Simulation summary

BaAl2TiO6 in R3 (R3 order with 67% unlike pairs) was studied in MACE-MPA-0 (machine-learned potential), where its formation enthalpy equals -3.1 eV atom⁻¹.

Within WC, barium strontium zirconium oxide (BaSrZr2O6) in Amm2 is found to have a conduction-band effective mass of 0.48 mₑ.

2H-CuYO2 was studied in DFT (r2SCAN), where its photon energy at which the absorption coefficient reaches 10 μm⁻¹ equals 3.142 eV, its reflectance R at λ = 589 nm equals 15.77 %, its refractive index at 589 nm equals 2.317, its extinction coefficient κ (λ = 589 nm) equals 0.000 and its refractive index at 193 nm equals 2.076.

Within hybrid DFT (HSE06), cadmium mercury selenide (Cd5Hg2Se7) in R3m is found to have a calculated minimum direct band gap of 0.799 eV.

Within vdW-DF-cx, Ga2BPAs2 in Imm2 (+1% biaxial strain in the (001) plane) is found to have a harmonic mean of the directional hole effective masses of 0.168 mₑ.

Within DFT (PBEsol), cesium chromium telluride (CsCrTe2) in R3m is found to have a mean atomic volume of 31 Å³ per atom.

Within DFT (r2SCAN), CoCuO4 in Cmmm (on the lattice of IrCuO4) is found to have a density of states within about 0.2 eV of the Fermi energy of 0.434 states/eV per atom, a spin polarization ratio near the Fermi energy of -72.28 %, a Voigt–Reuss–Hill shear modulus of 59.96 GPa, an isotropic Young's modulus in the Voigt–Reuss–Hill (VRH) scheme of 152.3 GPa, a maximum local spin moment of 0.962 μB and a Poisson's ratio from the Hill-averaged bulk and shear moduli of 0.270.

barium calcium sulfide (Ba2CaS3) in P-3m1 was studied in WC, where its calculated minimum direct band gap equals 2.224 eV.